Relaxed structures from a DFT study of P substituting for Cu at the metastable form of the coincidence interface of Al-terminated θ-CuAl2(001) with N-terminated WC-type TaN(0001)

They can include metastable forms and reference structures, such as a clean host or a free molecule. Learned potentials proposed many of the starting structures, and made any amorphous part.

A slab (Al70Cu35N60Ta45), relaxed in r2SCAN with the first 48 atoms held:
210
Lattice="6.0007 6.0007 0 -12.0015 6.0007 0 0 0 35.68" pbc="T T F"
Ta 0.406 1.334 13.439
Ta 2.379 3.336 13.401
Ta -6.038 5.78 13.444
Ta -8.828 6.54 13.379
Ta -4.007 7.711 13.428
Ta -4.772 10.523 13.443
Ta -2.414 2.139 13.466
Ta -5.202 2.934 13.484
Ta -0.398 4.147 13.478
Ta -3.206 4.921 13.535
Ta 4.409 5.306 13.467
Ta 1.585 6.112 13.48
Ta -1.187 6.921 13.515
Ta -6.847 8.548 13.485
Ta -2.041 9.744 13.464
N 0.813 2.938 14.83
N -1.954 3.702 14.824
N -4.922 4.561 14.791
N -7.68 5.395 14.809
N 0.007 5.747 14.82
N -10.389 6.131 14.807
N -2.795 6.582 14.825
N -5.625 7.399 14.766
N 2.019 7.687 14.844
N -8.499 8.133 14.788
N -3.623 9.255 14.849
N -1.195 0.928 14.883
N 2.797 4.888 14.87
N -6.329 10.164 14.871
N -0.79 8.56 15.039
Al -6.528 4.344 15.823
Al -5.279 8.895 15.844
Al -0.747 2.615 15.869
Al 3.145 6.457 15.865
Al -8.827 6.557 15.943
Al -2.45 8.074 15.897
Al -5.905 11.74 15.856
Al 2.391 3.307 15.981
Cu -4.434 6.116 15.994
Al 0.831 8.003 16.276
Cu -2.296 4.646 16.617
Al 0.194 5.395 16.667
Al -6.345 6.666 17.546
Al -4.558 4.31 17.619
Cu -1.106 0.701 17.705
Cu -2.805 2.608 17.842
Cu -3.472 9.281 17.811
Cu -8.476 8.254 17.87
N -1.285 1.008 6.515
N 0.716 3.008 6.51
N -2.081 3.806 6.535
N -4.876 4.602 6.535
N 2.718 5.01 6.513
N -7.678 5.402 6.508
N -0.08 5.806 6.534
N -10.485 6.207 6.499
N -2.877 6.602 6.536
N -5.68 7.404 6.512
N 1.92 7.806 6.534
N -8.482 8.209 6.498
N -0.876 8.601 6.533
N -3.679 9.405 6.512
N -6.485 10.209 6.506
Ta 0.368 1.355 7.565
Ta -2.43 2.154 7.592
Ta -5.227 2.951 7.6
Ta 2.369 3.357 7.561
Ta -0.429 4.154 7.59
Ta -3.226 4.951 7.605
Ta 4.369 5.357 7.573
Ta -6.029 5.753 7.578
Ta 1.572 6.155 7.591
Ta -8.831 6.555 7.553
Ta -1.226 6.951 7.603
Ta -4.029 7.754 7.579
Ta -6.83 8.556 7.566
Ta -2.028 9.753 7.578
Ta -4.831 10.555 7.564
N -1.212 0.933 9.141
N 0.786 2.935 9.135
N 2.791 4.938 9.14
N -7.603 5.324 9.136
N -10.412 6.129 9.124
N -5.606 7.33 9.14
N -8.407 8.135 9.125
N -3.603 9.326 9.14
N -6.409 10.132 9.134
N -2.01 3.733 9.162
N -4.803 4.528 9.163
N -0.008 5.734 9.162
N -2.801 6.525 9.165
N 1.991 7.733 9.161
N -0.803 8.526 9.162
Ta 0.388 1.331 10.542
Ta 2.391 3.334 10.535
Ta -8.81 6.53 10.525
Ta -6.809 8.534 10.547
Ta -4.809 10.529 10.542
Ta -2.409 2.132 10.571
Ta -5.208 2.931 10.581
Ta -0.41 4.133 10.568
Ta -3.208 4.929 10.588
Ta 4.394 5.333 10.555
Ta -6.007 5.731 10.555
Ta 1.593 6.134 10.57
Ta -1.205 6.93 10.585
Ta -4.005 7.725 10.554
Ta -2.004 9.727 10.557
N -1.21 0.93 11.993
N 0.785 2.931 11.978
N -2.016 3.737 12.025
N -4.814 4.537 12.026
N 2.799 4.939 11.992
N -7.615 5.332 11.98
N -0.01 5.74 12.019
N -10.423 6.135 11.968
N -2.799 6.519 12.025
N -5.626 7.348 11.982
N 1.987 7.739 12.018
N -8.414 8.142 11.964
N -0.809 8.538 12.023
N -3.607 9.33 11.986
N -6.409 10.135 11.997
Cu 1.274 1.326 17.721
Cu 2.072 6.46 18.059
Cu -0.438 3.434 18.164
Cu -6.981 3.932 18.221
Cu -3.808 6.732 18.239
Cu -6.1 9.145 18.2
Al -8.845 5.58 18.513
Al 3.829 4.656 18.82
Al -2.386 4.772 19.242
Al -1.716 7.711 19.226
Al -5.552 11.499 19.354
Al 0.216 5.673 19.534
Al 1.676 2.992 19.6
Al -1.54 1.526 19.812
Al -4.394 2.581 19.757
Al -5.574 5.486 19.817
Al -7.336 7.481 19.908
Al -4.4 8.616 19.928
Cu 2.405 6.277 20.493
Cu -0.585 3.594 20.649
Cu -9.615 6.681 20.565
Cu -6.55 3.407 20.675
Cu -3.507 6.451 20.738
Cu -6.525 9.596 20.692
Al -7.64 5.491 21.792
Al 4.466 5.537 21.813
Al 0.388 1.524 21.855
Al 0.337 7.423 21.891
Al -2.574 8.536 21.947
Al -4.469 10.528 21.878
Al -2.654 2.598 21.963
Al -4.525 4.414 22.04
Al 1.42 4.44 21.957
Al -1.526 5.522 21.97
Al -5.669 7.403 22.039
Al -8.653 8.617 22.047
Cu 2.408 6.497 22.923
Cu -6.596 3.539 23.131
Cu -0.62 3.489 23.128
Cu -3.542 6.501 23.14
Cu -9.599 6.551 23.156
Cu -6.589 9.54 23.178
Al -5.746 11.672 23.966
Al -1.795 1.452 24.229
Al -8.611 4.55 24.184
Al 3.303 4.562 24.243
Al 0.459 5.566 24.151
Al -4.559 8.553 24.204
Al -4.627 2.418 24.25
Al 1.343 2.509 24.345
Al -2.666 4.347 24.336
Al -5.614 5.618 24.347
Al -1.465 7.497 24.334
Al -7.595 7.572 24.39
Cu -6.674 3.601 25.609
Cu -3.428 6.492 25.554
Cu -0.753 3.13 25.699
Al -9.948 6.205 26.008
Cu -0.513 0.478 26.116
Cu 1.333 4.405 26.123
Al -6.325 9.94 26.077
Cu -3.135 2.561 26.242
Cu 0.781 7.05 26.315
Al -1.169 5.422 26.372
Cu -5.519 7.534 26.392
Al -3.328 9.286 26.424
Al -8.76 8.849 26.464
Al -7.393 5.828 26.572
Al -4.652 4.582 26.703
Al 3.095 5.918 26.776
Cu -1.603 7.686 26.878
Cu 1.01 2.135 27.221
Al -1.281 1.935 28.094
Al -3.541 6.765 28.078
Al -6.774 3.521 28.187
Al 0.247 4.152 28.392
Al -5.658 11.8 28.45
Al -2.486 4.205 28.478
Al -4.968 9.086 28.547
Al 2.037 7.887 28.555
Al -9.022 4.803 28.736
Al -0.347 6.681 28.704
Al -9.161 7.386 28.668
Al -7.55 9.606 28.741
Al -6.369 6.851 28.848
Cu 3.881 5.945 29.096
Al -4.812 4.729 29.481

A slab (Al70Cu34N60PTa45), relaxed in r2SCAN with the first 48 atoms held:
210
Lattice="6.0007 6.0007 0 -12.0015 6.0007 0 0 0 35.68" pbc="T T F"
Ta 0.406 1.334 13.439
Ta 2.379 3.336 13.401
Ta -6.038 5.78 13.444
Ta -8.828 6.54 13.379
Ta -4.007 7.711 13.428
Ta -4.772 10.523 13.443
Ta -2.414 2.139 13.466
Ta -5.202 2.934 13.484
Ta -0.398 4.147 13.478
Ta -3.206 4.921 13.535
Ta 4.409 5.306 13.467
Ta 1.585 6.112 13.48
Ta -1.187 6.921 13.515
Ta -6.847 8.548 13.485
Ta -2.041 9.744 13.464
N 0.813 2.938 14.83
N -1.954 3.702 14.824
N -4.922 4.561 14.791
N -7.68 5.395 14.809
N 0.007 5.747 14.82
N -10.389 6.131 14.807
N -2.795 6.582 14.825
N -5.625 7.399 14.766
N 2.019 7.687 14.844
N -8.499 8.133 14.788
N -3.623 9.255 14.849
N -1.195 0.928 14.883
N 2.797 4.888 14.87
N -6.329 10.164 14.871
N -0.79 8.56 15.039
Al -6.528 4.344 15.823
Al -5.279 8.895 15.844
Al -0.747 2.615 15.869
Al 3.145 6.457 15.865
Al -8.827 6.557 15.943
Al -2.45 8.074 15.897
Al -5.905 11.74 15.856
Al 2.391 3.307 15.981
Cu -4.434 6.116 15.994
Al 0.831 8.003 16.276
Cu -2.296 4.646 16.617
Al 0.194 5.395 16.667
Al -6.345 6.666 17.546
Al -4.558 4.31 17.619
Cu -1.106 0.701 17.705
Cu -2.805 2.608 17.842
Cu -3.472 9.281 17.811
Cu -8.476 8.254 17.87
N -1.285 1.008 6.515
N 0.716 3.008 6.51
N -2.081 3.806 6.535
N -4.876 4.602 6.535
N 2.718 5.011 6.513
N -7.678 5.402 6.508
N -0.08 5.806 6.534
N -10.485 6.207 6.499
N -2.877 6.602 6.536
N -5.68 7.405 6.512
N 1.92 7.806 6.534
N -8.483 8.209 6.498
N -0.877 8.601 6.533
N -3.679 9.405 6.512
N -6.485 10.209 6.506
Ta 0.368 1.355 7.565
Ta -2.43 2.154 7.592
Ta -5.227 2.952 7.6
Ta 2.369 3.357 7.561
Ta -0.429 4.154 7.59
Ta -3.226 4.952 7.605
Ta 4.369 5.357 7.573
Ta -6.029 5.753 7.578
Ta 1.571 6.155 7.591
Ta -8.831 6.556 7.553
Ta -1.226 6.951 7.603
Ta -4.029 7.754 7.579
Ta -6.83 8.556 7.566
Ta -2.028 9.753 7.578
Ta -4.831 10.555 7.564
N -1.212 0.933 9.141
N 0.786 2.936 9.135
N 2.791 4.938 9.14
N -7.603 5.325 9.136
N -10.412 6.129 9.124
N -5.606 7.33 9.14
N -8.407 8.135 9.125
N -3.603 9.326 9.14
N -6.409 10.132 9.134
N -2.01 3.734 9.162
N -4.803 4.528 9.163
N -0.008 5.734 9.162
N -2.801 6.525 9.165
N 1.991 7.733 9.161
N -0.803 8.527 9.162
Ta 0.387 1.331 10.542
Ta 2.391 3.334 10.535
Ta -8.81 6.53 10.525
Ta -6.809 8.534 10.547
Ta -4.809 10.529 10.542
Ta -2.409 2.132 10.571
Ta -5.208 2.931 10.581
Ta -0.411 4.133 10.568
Ta -3.208 4.929 10.588
Ta 4.394 5.333 10.555
Ta -6.007 5.731 10.555
Ta 1.593 6.134 10.57
Ta -1.205 6.93 10.585
Ta -4.006 7.725 10.554
Ta -2.004 9.727 10.557
N -1.211 0.93 11.994
N 0.785 2.931 11.978
N -2.016 3.737 12.025
N -4.814 4.538 12.027
N 2.799 4.939 11.992
N -7.615 5.333 11.98
N -0.01 5.74 12.019
N -10.423 6.135 11.968
N -2.799 6.518 12.026
N -5.626 7.349 11.982
N 1.987 7.739 12.019
N -8.415 8.142 11.964
N -0.809 8.538 12.023
N -3.607 9.33 11.986
N -6.409 10.135 11.997
Cu 1.283 1.341 17.739
Cu 2.136 6.441 18.108
Cu -0.441 3.446 18.163
Cu -6.98 3.896 18.194
Cu -3.825 6.725 18.24
Cu -6.099 9.153 18.208
Al -8.807 5.57 18.479
Al 3.854 4.672 18.895
Al -2.387 4.788 19.244
Al -1.723 7.67 19.189
Al -5.538 11.493 19.314
Al 1.677 3.087 19.579
Al 0.251 5.712 19.562
Al -4.397 2.525 19.75
Al -1.581 1.502 19.816
Al -5.594 5.474 19.795
Al -7.296 7.51 19.892
Al -4.405 8.624 19.924
Cu -9.622 6.756 20.415
Cu -6.561 3.352 20.622
Cu -0.6 3.617 20.627
Cu 2.414 6.334 20.679
Cu -3.539 6.457 20.743
Cu -6.525 9.62 20.74
Al -7.639 5.451 21.663
Al 0.358 1.486 21.756
Al -4.48 4.377 21.946
Al -4.515 10.5 21.907
Al -2.676 2.493 22.014
Al 1.391 4.529 22.039
Al 4.453 5.536 21.986
Al -1.548 5.577 21.952
Al 0.402 7.404 21.976
Al -2.596 8.501 21.954
Al -8.691 8.688 21.96
Al -5.626 7.416 22.056
Cu -9.591 6.523 22.932
Cu -6.615 3.474 23.046
Cu -0.639 3.541 23.04
Cu -3.57 6.504 23.182
Cu -6.621 9.488 23.244
Cu 2.438 6.463 23.295
Al -8.635 4.54 24.05
Al -7.541 7.291 24.032
Al 1.361 2.457 24.053
Al -5.615 5.424 24.141
Al -5.578 11.591 24.126
Al -1.484 1.53 24.224
Al -4.652 2.533 24.262
Al -2.65 4.394 24.288
Al 0.375 5.554 24.392
Al -1.62 7.471 24.366
Al -4.6 8.611 24.443
Al 3.326 4.37 24.454
Cu -0.491 3.517 25.496
Cu -6.722 3.591 25.537
Cu -3.809 6.386 25.62
Al -9.372 6.626 26.001
Al 2.585 6.711 25.97
Cu 0.17 1.169 26.06
Cu 0.145 7.34 26.226
Cu 1.924 2.997 26.329
Al -7.381 8.6 26.307
Al -4.378 4.033 26.571
Al -1.632 5.405 26.615
Al -6.286 6.045 26.647
Al -3.101 10.073 26.585
Al -5.958 10.825 26.733
Cu -2.192 7.835 26.909
Cu -4.912 8.44 26.955
Cu 3.492 4.672 27.069
Cu 0.857 5.127 27.122
P -2.924 2.572 27.814
Al -0.449 3.021 27.913
Al -6.765 3.432 28.007
Al -3.823 6.511 28.112
Al -11.119 6.805 28.507
Al -8.387 5.781 28.621
Al -8.995 8.525 28.553
Al 2.444 6.28 28.737
Al -0.427 6.654 28.765
Al -6.372 7.889 28.964
Al -4.585 10.101 29.017
Al -7.227 10.758 29.197
Al -2.424 4.624 29.368
Al -5.662 5.292 29.474
Al -4.633 2.761 29.602

A slab (Al70Cu35N60Ta45), relaxed in r2SCAN with the first 48 atoms held:
210
Lattice="6.0007 6.0007 0 -12.0015 6.0007 0 0 0 35.68" pbc="T T F"
Ta 0.406 1.334 13.439
Ta 2.379 3.336 13.401
Ta -6.038 5.78 13.444
Ta -8.828 6.54 13.379
Ta -4.007 7.711 13.428
Ta -4.772 10.523 13.443
Ta -2.414 2.139 13.466
Ta -5.202 2.934 13.484
Ta -0.398 4.147 13.478
Ta -3.206 4.921 13.535
Ta 4.409 5.306 13.467
Ta 1.585 6.112 13.48
Ta -1.187 6.921 13.515
Ta -6.847 8.548 13.485
Ta -2.041 9.744 13.464
N 0.813 2.938 14.83
N -1.954 3.702 14.824
N -4.922 4.561 14.791
N -7.68 5.395 14.809
N 0.007 5.747 14.82
N -10.389 6.131 14.807
N -2.795 6.582 14.825
N -5.625 7.399 14.766
N 2.019 7.687 14.844
N -8.499 8.133 14.788
N -3.623 9.255 14.849
N -1.195 0.928 14.883
N 2.797 4.888 14.87
N -6.329 10.164 14.871
N -0.79 8.56 15.039
Al -6.528 4.344 15.823
Al -5.279 8.895 15.844
Al -0.747 2.615 15.869
Al 3.145 6.457 15.865
Al -8.827 6.557 15.943
Al -2.45 8.074 15.897
Al -5.905 11.74 15.856
Al 2.391 3.307 15.981
Cu -4.434 6.116 15.994
Al 0.831 8.003 16.276
Cu -2.296 4.646 16.617
Al 0.194 5.395 16.667
Al -6.345 6.666 17.546
Al -4.558 4.31 17.619
Cu -1.106 0.701 17.705
Cu -2.805 2.608 17.842
Cu -3.472 9.281 17.811
Cu -8.476 8.254 17.87
N -1.286 1.008 6.515
N 0.716 3.008 6.51
N -2.081 3.806 6.535
N -4.876 4.602 6.535
N 2.718 5.01 6.513
N -7.678 5.402 6.508
N -0.08 5.806 6.534
N -10.485 6.207 6.499
N -2.877 6.602 6.536
N -5.68 7.405 6.512
N 1.92 7.806 6.533
N -8.483 8.209 6.498
N -0.877 8.601 6.533
N -3.679 9.405 6.512
N -6.485 10.209 6.506
Ta 0.368 1.355 7.565
Ta -2.43 2.154 7.592
Ta -5.227 2.952 7.6
Ta 2.369 3.357 7.561
Ta -0.429 4.154 7.589
Ta -3.226 4.952 7.605
Ta 4.369 5.357 7.573
Ta -6.029 5.753 7.578
Ta 1.571 6.155 7.591
Ta -8.831 6.555 7.553
Ta -1.226 6.951 7.603
Ta -4.029 7.754 7.579
Ta -6.831 8.556 7.566
Ta -2.028 9.753 7.578
Ta -4.832 10.555 7.564
N -1.212 0.933 9.141
N 0.786 2.935 9.135
N 2.791 4.938 9.139
N -7.603 5.324 9.136
N -10.412 6.129 9.124
N -5.606 7.33 9.14
N -8.407 8.135 9.124
N -3.603 9.326 9.14
N -6.409 10.132 9.134
N -2.01 3.733 9.162
N -4.803 4.528 9.163
N -0.008 5.734 9.161
N -2.801 6.525 9.165
N 1.991 7.733 9.161
N -0.803 8.526 9.162
Ta 0.388 1.331 10.541
Ta 2.391 3.334 10.535
Ta -8.81 6.53 10.525
Ta -6.809 8.534 10.547
Ta -4.809 10.529 10.542
Ta -2.409 2.132 10.57
Ta -5.208 2.931 10.581
Ta -0.411 4.133 10.568
Ta -3.208 4.929 10.588
Ta 4.394 5.333 10.554
Ta -6.007 5.731 10.555
Ta 1.593 6.134 10.569
Ta -1.205 6.93 10.585
Ta -4.006 7.725 10.554
Ta -2.004 9.727 10.557
N -1.21 0.93 11.993
N 0.785 2.931 11.978
N -2.016 3.738 12.025
N -4.814 4.538 12.027
N 2.799 4.939 11.992
N -7.615 5.333 11.981
N -0.01 5.74 12.019
N -10.423 6.135 11.968
N -2.799 6.518 12.026
N -5.626 7.349 11.982
N 1.987 7.739 12.019
N -8.414 8.142 11.964
N -0.809 8.538 12.023
N -3.607 9.33 11.986
N -6.409 10.135 11.997
Cu 1.282 1.336 17.739
Cu 2.141 6.437 18.113
Cu -0.441 3.444 18.17
Cu -6.979 3.898 18.19
Cu -3.825 6.726 18.241
Cu -6.102 9.161 18.21
Al -8.81 5.567 18.48
Al 3.848 4.672 18.911
Al -2.386 4.787 19.248
Al -1.724 7.669 19.191
Al -5.544 11.496 19.327
Al 1.677 3.074 19.59
Al 0.255 5.702 19.565
Al -4.404 2.523 19.739
Al -1.588 1.503 19.816
Al -5.6 5.482 19.792
Al -7.298 7.513 19.892
Al -4.409 8.626 19.925
Cu -9.62 6.744 20.424
Cu -6.567 3.359 20.61
Cu -0.601 3.612 20.641
Cu 2.413 6.345 20.692
Cu -3.547 6.453 20.753
Cu -6.527 9.616 20.752
Al -7.643 5.459 21.669
Al 0.364 1.481 21.753
Al -4.497 4.388 21.942
Al 0.373 7.396 21.938
Al -2.601 8.491 21.946
Al -4.519 10.483 21.923
Al -2.672 2.52 22.013
Al 4.462 5.53 21.983
Al -1.552 5.569 21.957
Al -8.683 8.674 21.969
Al 1.404 4.524 22.05
Al -5.632 7.417 22.062
Cu -9.592 6.507 22.942
Cu -6.641 3.483 23.026
Cu -0.632 3.539 23.058
Cu -3.572 6.505 23.196
Cu 2.442 6.489 23.288
Cu -6.62 9.48 23.27
Al -7.551 7.268 24.044
Al 1.365 2.43 24.061
Al -8.653 4.521 24.061
Al -1.403 1.494 24.168
Al -4.686 2.552 24.165
Al -5.612 5.421 24.157
Al -5.552 11.574 24.168
Al -2.62 4.41 24.302
Al 3.316 4.386 24.423
Al 0.368 5.543 24.392
Al -1.647 7.473 24.398
Al -4.625 8.578 24.49
Cu -0.464 3.466 25.545
Cu -6.746 3.605 25.529
Cu -3.783 6.353 25.644
Al 2.648 6.86 25.877
Al -9.389 6.6 26.073
Cu 0.121 1.15 26.181
Cu 0.156 7.385 26.177
Cu 2.038 3.06 26.25
Al -7.355 8.589 26.309
Al -4.343 3.894 26.438
Al -1.53 5.343 26.646
Al -3.053 9.978 26.6
Al -6.279 5.994 26.698
Al -5.794 10.723 26.725
Cu 3.64 4.772 26.995
Cu 1.088 5.256 26.996
Cu -4.853 8.296 27.014
Cu -2.184 7.72 27.076
Cu -2.225 2.729 27.294
Al 0.165 3.121 28.005
Al -6.637 3.355 28.028
Al -3.798 6.153 28.142
Al 2.722 6.62 28.537
Al -9.068 8.511 28.505
Al -8.437 5.764 28.621
Al -11.118 6.629 28.633
Al -0.158 6.696 28.702
Al -6.435 7.953 28.984
Al -4.503 9.948 29.027
Al -4.035 3.278 29.074
Al -7.144 10.797 29.156
Al -1.709 4.587 29.297
Al -5.886 5.367 29.547

A slab (Al70Cu34N60PTa45), relaxed in r2SCAN with the first 48 atoms held:
210
Lattice="6.0007 6.0007 0 -12.0015 6.0007 0 0 0 35.68" pbc="T T F"
Ta 0.406 1.334 13.439
Ta 2.379 3.336 13.401
Ta -6.038 5.78 13.444
Ta -8.828 6.54 13.379
Ta -4.007 7.711 13.428
Ta -4.772 10.523 13.443
Ta -2.414 2.139 13.466
Ta -5.202 2.934 13.484
Ta -0.398 4.147 13.478
Ta -3.206 4.921 13.535
Ta 4.409 5.306 13.467
Ta 1.585 6.112 13.48
Ta -1.187 6.921 13.515
Ta -6.847 8.548 13.485
Ta -2.041 9.744 13.464
N 0.813 2.938 14.83
N -1.954 3.702 14.824
N -4.922 4.561 14.791
N -7.68 5.395 14.809
N 0.007 5.747 14.82
N -10.389 6.131 14.807
N -2.795 6.582 14.825
N -5.625 7.399 14.766
N 2.019 7.687 14.844
N -8.499 8.133 14.788
N -3.623 9.255 14.849
N -1.195 0.928 14.883
N 2.797 4.888 14.87
N -6.329 10.164 14.871
N -0.79 8.56 15.039
Al -6.528 4.344 15.823
Al -5.279 8.895 15.844
Al -0.747 2.615 15.869
Al 3.145 6.457 15.865
Al -8.827 6.557 15.943
Al -2.45 8.074 15.897
Al -5.905 11.74 15.856
Al 2.391 3.307 15.981
Cu -4.434 6.116 15.994
Al 0.831 8.003 16.276
Cu -2.296 4.646 16.617
Al 0.194 5.395 16.667
Al -6.345 6.666 17.546
Al -4.558 4.31 17.619
Cu -1.106 0.701 17.705
Cu -2.805 2.608 17.842
Cu -3.472 9.281 17.811
Cu -8.476 8.254 17.87
N -1.285 1.008 6.515
N 0.716 3.008 6.51
N -2.081 3.806 6.535
N -4.876 4.602 6.535
N 2.718 5.011 6.513
N -7.678 5.402 6.508
N -0.08 5.806 6.534
N -10.485 6.207 6.499
N -2.877 6.602 6.536
N -5.68 7.405 6.512
N 1.92 7.806 6.534
N -8.483 8.209 6.498
N -0.877 8.601 6.533
N -3.679 9.405 6.512
N -6.485 10.209 6.506
Ta 0.368 1.355 7.564
Ta -2.43 2.154 7.592
Ta -5.227 2.952 7.6
Ta 2.369 3.357 7.561
Ta -0.429 4.154 7.589
Ta -3.226 4.952 7.605
Ta 4.369 5.357 7.573
Ta -6.029 5.753 7.578
Ta 1.571 6.155 7.591
Ta -8.831 6.555 7.553
Ta -1.226 6.951 7.603
Ta -4.029 7.754 7.579
Ta -6.83 8.556 7.566
Ta -2.028 9.753 7.578
Ta -4.831 10.555 7.564
N -1.212 0.933 9.141
N 0.786 2.936 9.135
N 2.791 4.938 9.139
N -7.603 5.324 9.136
N -10.412 6.129 9.124
N -5.606 7.33 9.14
N -8.407 8.135 9.124
N -3.603 9.326 9.14
N -6.409 10.132 9.134
N -2.01 3.733 9.162
N -4.803 4.528 9.163
N -0.008 5.734 9.161
N -2.801 6.525 9.165
N 1.991 7.733 9.161
N -0.803 8.526 9.162
Ta 0.388 1.331 10.541
Ta 2.391 3.334 10.535
Ta -8.81 6.53 10.525
Ta -6.809 8.534 10.547
Ta -4.809 10.529 10.542
Ta -2.409 2.132 10.571
Ta -5.208 2.931 10.581
Ta -0.411 4.133 10.568
Ta -3.208 4.929 10.588
Ta 4.394 5.333 10.554
Ta -6.007 5.731 10.555
Ta 1.593 6.134 10.569
Ta -1.205 6.93 10.585
Ta -4.006 7.725 10.554
Ta -2.004 9.727 10.557
N -1.21 0.93 11.994
N 0.785 2.931 11.978
N -2.016 3.737 12.025
N -4.814 4.537 12.026
N 2.799 4.939 11.992
N -7.615 5.333 11.98
N -0.01 5.74 12.019
N -10.423 6.135 11.968
N -2.799 6.519 12.026
N -5.626 7.348 11.982
N 1.987 7.739 12.019
N -8.415 8.142 11.964
N -0.809 8.538 12.023
N -3.607 9.33 11.986
N -6.409 10.135 11.997
Cu 1.28 1.345 17.735
Cu 2.129 6.439 18.113
Cu -0.428 3.434 18.176
Cu -6.971 3.93 18.207
Cu -3.796 6.715 18.22
Cu -6.118 9.15 18.179
Al -8.819 5.58 18.481
Al 3.849 4.671 18.926
Al -2.355 4.779 19.223
Al -1.707 7.702 19.181
Al -5.514 11.451 19.267
Al 1.676 3.053 19.609
Al 0.258 5.7 19.582
Al -1.553 1.512 19.83
Al -4.329 2.555 19.786
Al -5.573 5.481 19.806
Al -7.326 7.502 19.881
Al -4.436 8.585 19.898
Cu -9.636 6.712 20.473
Cu -6.5 3.368 20.633
Cu -0.584 3.606 20.679
Cu 2.407 6.333 20.674
Cu -3.499 6.44 20.696
Cu -6.526 9.614 20.695
Al -7.667 5.442 21.665
Al 0.386 1.534 21.843
Al -2.561 8.56 21.846
Al -4.488 10.534 21.839
Al 4.44 5.539 21.92
Al -1.497 5.561 21.949
Al -4.476 4.381 21.997
Al -5.695 7.369 22.003
Al 0.418 7.423 21.995
Al -8.639 8.666 21.969
Al -2.635 2.48 22.064
Al 1.424 4.486 22.058
Cu -9.575 6.554 23.005
Cu -6.579 3.564 23.076
Cu -3.565 6.489 23.081
Cu -0.585 3.525 23.158
Cu -6.557 9.523 23.184
Cu 2.402 6.45 23.267
Al -5.678 11.71 23.994
Al -8.584 4.611 24.107
Al -4.502 8.536 24.103
Al -1.565 7.55 24.151
Al 1.456 2.494 24.266
Al -4.63 2.566 24.318
Al -2.618 4.475 24.269
Al -5.606 5.59 24.326
Al -7.615 7.51 24.282
Al -1.547 1.551 24.36
Al 3.424 4.358 24.418
Al 0.327 5.515 24.375
Cu -3.515 6.57 25.531
Cu -6.656 3.57 25.57
Cu -0.53 3.514 25.731
Al -6.224 9.862 25.847
Al 2.458 6.449 25.858
Cu -2.943 2.857 26.115
Al -10.116 5.732 26.179
Al -3.153 9.163 26.238
Cu -5.613 7.495 26.369
Al -7.443 5.771 26.484
Cu -1.407 7.442 26.584
P 0.712 1.762 26.653
Al -8.648 8.263 26.657
Al -4.733 4.625 26.863
Cu 0.289 5.674 26.902
Cu 3.774 4.71 27.037
Al -2.106 5.073 26.976
Cu 0.926 8.091 27.203
Cu 1.521 3.741 27.625
Al 5.703 5.802 28.094
Al -3.598 7.344 28.091
Al -1.088 9.513 28.191
Al 2.26 6.099 28.542
Al -6.211 8.811 28.453
Al -3.033 2.758 28.629
Al -3.895 10.301 28.552
Al -0.57 4.084 28.929
Al -5.863 6.03 28.855
Al -8.441 6.574 28.935
Al -0.854 6.78 28.926
Al 1.016 1.827 29.202
Al 3.355 3.396 29.238
Al -3.167 5.21 29.571
